Computed values

HISS run on monoclinic ZrO2 (space group P21/c), interstitial N, net spin 0 μB at charge +1 and 1 μB at charge 0, in a metastable form at charge +1 (remark: a lower electronic state was found; one charge is never the lowest (negative U); one vibration describes it poorly; the host also self-traps holes; such values missed their lab check) finished: emission width at 0 K (hole capture at charge 0) = 0.45 eV
DD-r2SCAN run on 4H-SiC (space group P63mc), Cl on C's site next to vanadium (V, which isn't a vacancy) on Si's site, on the hexagonal site of C and the hexagonal site of Si, net spin 2 μB at charge 0 and 3 μB at charge -1, in a metastable form at charge 0 (remark: the spin is unsure; depends on the cell's size; such values missed their lab check) finished: emission width at 0 K (hole capture at charge -1) = 0.48 eV
r2SCAN run on beta-Si3N4, phosphorus dopant on a silicon site adjacent to a nitrogen-site vacancy, on the N site with 3 Si neighbours at a mean 1.74 Å, net spin 0 μB at charge 0 and 1 μB at charge -1 (remark: one charge is never the lowest (negative U); such values missed their lab check) finished: emission width at 0 K (hole capture at charge -1) = 0.63 eV
HSE06 run on rutile (TiO2), gold dopant on a titanium site, net spin 1 μB at charge 0 and 0 μB at charge -1, in a metastable form at charge 0 and -1 (remark: one charge is never the lowest (negative U); depends on the cell's size; a lower state was found; such values missed their lab check) finished: emission width at 0 K (electron capture at charge 0) = 0.52 eV
HSE06 run on cubic diamond (C), substitutional platinum atom, net spin 2 μB at charge 0 and 3 μB at charge -1, in a metastable form at charge 0 (remark: such values missed their lab check) finished: emission width at 0 K (electron capture at charge 0) = 0.19 eV, emission width at 0 K (hole capture at charge -1) = 0.21 eV
HISS run on wurtzite GaN, lithium dopant on a gallium site adjacent to an oxygen dopant on a nitrogen site, net spin 1 μB at charge 0 and 0 μB at charge -1 (remark: such values missed their lab check) finished: emission width at 0 K (electron capture at charge 0) = 0.50 eV
DD-r2SCAN run on HfZrO4 (space group Pc, monoclinic), oxygen-site vacancy adjacent to an oxygen-site vacancy, on the O site with 2 Hf + 2 Zr neighbours at a mean 2.19 Å and the O site with 2 Hf + 2 Zr neighbours at a mean 2.19 Å, net spin 1 μB at charge +1 and 0 μB at charge 0, in a metastable form at charge +1 (remark: such values missed their lab check) finished: emission width at 0 K (electron capture at charge +1) = 0.45 eV